Calculated properties

indium monoantimonide in Cmcm was studied in OFR2, where its density of states N(E) averaged over approximately E$_F$ ± 0.4 eV equals 0.391 states/eV per atom and its relative total energy (C2/m phase taken as zero) equals -165.3 meV per atom.
Pt$_4$VS$_3$Se$_7$ in P3m1 was studied in LDA, where its density of states N(E) averaged over approximately E$_F$ ± 0.4 eV equals 0.332 states/eV per atom, its DOS spin polarization near E$_F$ equals 39.96 % and its maximum site-projected spin moment equals 1.235 μ_B.